| Compound | Symmetry | Case | Theory | Remark | Result |
|---|---|---|---|---|---|
| substitutional Hf impurity at a lattice site 3.9 Å beneath the (100) surface of Pd | - | - | RPBE on rescaled rev-vdW-DF2 geometries | the same calculation in rev-vdW-DF2 missed its lab check on pure metals | substitution energy (Hf taken from solid Hf, Pd returned to solid Pd) -4.03 eV |
| amorphous InGaZnO4 with 6.9 OH per nm² | - | Zn atom (in HOZn; bonded to O, and to 3 O of the surface) of the adsorbed product of the step O-ZnEt* + H2O → O-Zn(OH)* + C2H6 (earlier: ZnEt2 binds at O-H and loses Et as C2H6), coverage 0.86 per nm² | HSE06 ΔSCF on r2SCAN+rVV10 geometries | its lab check passed, but had no case like this; one small patch, and a learned potential made the glass; the surface is metastable, as it has a lower form; the product may have lower forms | core-level Zn 2p3/2 binding-energy shift (relative to the substrate's own line) 1.00 eV |
| 4H-SiC | P6_3mc | Mg replacing C, polytype 4H, Mg relaxed away from the quasi-cubic C position, defect charge +2, 2 unpaired electrons, 1×10²⁰ defects per cm³, phonon scattering by carriers excluded | PBEsol (partly with r2SCAN force constants) + T-matrix and Boltzmann transport | the same calculation in r2SCAN missed its lab check on dopants that give free carriers; leaves out scattering by the defect's spin or reorientation; from a small supercell, whose images affect the defect strongly | mean phonon-defect scattering rate from the mass change alone (2 THz) 0.016 ns⁻¹; mean phonon-defect scattering rate from the mass change alone (3 THz) 0.086 ns⁻¹; mean phonon-defect scattering rate from the mass change alone (4 THz) 0.30 ns⁻¹; mean phonon-defect scattering rate from the mass change alone (6 THz) 2.2 ns⁻¹; mean phonon-defect scattering rate from the mass change alone (8 THz) 11 ns⁻¹; mean phonon-defect scattering rate from the mass change alone (12 THz) 7.1 ns⁻¹ |
| ordered Hf0.5Zr0.5O2 | Cmmm | W replacing Zr, chemical potentials referenced to the elemental phases | HSE | a hybrid suits this metal reservoir poorly; not checked against measurements | formation energy with Fermi level in mid gap 4.61 eV; most stable charge with Fermi level in mid gap 2 e; formation energy with Fermi level at valence band top (charge +2) -0.71 eV; formation energy with Fermi level at valence band top (charge +1) 2.31 eV; formation energy with Fermi level at valence band top (charge 0) 5.94 eV; formation energy with Fermi level at valence band top (charge -1) 10.10 eV |
| the third transition state in the aqueous cleavage of the Si-N bond of Si(NHSiH3)(NH2)2-NH2 (a cluster model of silicon nitride) by water (helped by H3PO4) | - | 3 further explicit waters, etchant at 1 mol/L, associative path; at this point: Si-N breaks | B3LYP-D4/C-PCM | - | Si-N distance (bond to the leaving group) 3.154 Å; magnitude of the imaginary frequency 57 cm-1 |
| amorphous InGaZnO_x (In/Ga/Zn molar ratio 2/1/2) | - | Ga atom (bonded to 4 O; to 5 O without the defect; 2.14 Å from the defect) at an O vacancy (charge +2; the missing O was bonded to 1 Ga and 3 Zn; nearest metals Ga at 2.1 Å, Zn at 2.2 Å, Zn at 2.3 Å, Zn at 2.7 Å and Zn at 3.2 Å) | LAK on r2SCAN geometries | such values missed their lab check; a learned potential made the glass; includes a lasting rearrangement of the glass | quadrupole coupling C_Q of ⁷¹Ga -17.7 MHz |
| MoO2I2(ads) → MoOI2(ads) + O(ads) on the Mo(111) surface | - | - | harmonic transition-state theory on r2SCAN+rVV10//rev-vdW-DF2 | the same calculation in rev-vdW-DF2 missed its lab check on barriers; a bond is so stretched that an adsorbate may be little more than its pieces; it probably has a faster way to split | log10 of the forward rate constant in s⁻¹ (200 °C) 5.6; log10 of the forward rate constant in s⁻¹ (300 °C) 6.9; log10 of the forward rate constant in s⁻¹ (400 °C) 7.9 |
| SiO2 (amorphous) | - | reaction Si-O + HBr → Si-Br + H-O of one molecule with one Si-O bond, single reaction site picked for a low TS: breaking bond 1.63 Å, first shell of attacked Si 4 O, first shell of leaving O 2 Si, angle at leaving atom 122° | r2SCAN+rVV10 | barely checked against measurements; a learned potential made the glass; probably about 0.2 eV too low, to judge by coupled cluster on molecules | transition-state energy (relative to the free gas and the empty glass) 0.72 eV; activation barrier (from the molecule's lowest state beside the bond) 1.22 eV |
| (0001) surface of fluorinated α-Al2O3, 10.2 F atoms/nm² | - | reaction Al* + 3 F* + 3 Hhfac(g) → Al vacancy + Al(hfac)3(g) + 3 HF(g) at a top Al atom (originally bonded to 3 F and 3 O), reconstructed surface, 1.37 nm² cell | ωB97M-V//r2SCAN+rVV10 | r2SCAN+rVV10 missed its lab check on which materials etch; the starting site has a lower form; the surface has many rebuilt forms, and lower ones may exist | overall reaction energy per atom removed 2.99 eV |
| gaseous YCl3(CO) | - | name: carbonyltrichloroyttrium | ωB97M-V//ωB97X-D3(BJ) | - | Cl 3p share of the orbital emptied by vertical ionization 100 %; root-mean-square radius of the orbital emptied by vertical ionization 2.6 Å |
| gaseous La(iPrCp)3 | - | name: tris(isopropylcyclopentadienyl)lanthanum | binary-encounter-Bethe (BEB) theory on Hartree-Fock orbitals with an ωB97M-V threshold | not checked against measurements; its ionization threshold is unsure; Hartree-Fock's electronic state may differ from DFT's | peak total electron-impact ionization cross section 60.3 Å²; electron energy at the peak of the ionization cross section 74 eV |
| SF4/RuAl(110), clean surface | - | coverage 1.00 per nm², reacted: split into SF (on Ru), F (on Al) and 2 × F (on Al and Ru), 3 S-F bonds opened | r2SCAN+rVV10 | this method missed its lab check; other products may be lower | reactive adsorption energy from the gas (negative if exothermic) -7.06 eV |